Simulation summary

compound	theory	remark	log10 of the upper limit to the high-pressure-limit rate constant (s⁻¹) at 200 °C	log10 of the upper limit to the high-pressure-limit rate constant (s⁻¹) at 300 °C	log10 of the upper limit to the high-pressure-limit rate constant (s⁻¹) at 400 °C
the gas-phase reaction TiCl3(SH) → TiCl3 + SH	a collision-limit estimate on r2SCAN-D4//PBE0-D3(BJ)	not checked against measurements	-15.3	-9.7	-5.7
the gas-phase reaction GeMe3(CF3) → GeMe2(CF3) + Me	a collision-limit estimate on CCSD(T)//PBE0-D3(BJ)	not checked against measurements	-19.1	-12.5	-7.8